{"formula": "Sn3RuTc2Pa3", "sg": "P-62m, hexagonal", "xc": "r2SCAN", "density [g/cm³]": 11.81, "energy above competing phases [meV/atom]": 48, "cohesive energy [eV/atom]": 5.74, "states at Fermi level [per eV per atom]": 0.79}